Computed values

Pb2K2Si2O7 (P-3), (10-10) surface plane, 5.0 Å thick layer
functional: PBE
theoretical energy gap: 3.2 eV